{"compound": "AgIn2Au6", "space_group": "C2/m", "method": "r2SCAN meta-GGA", "ΔHf [eV/atom]": -0.12}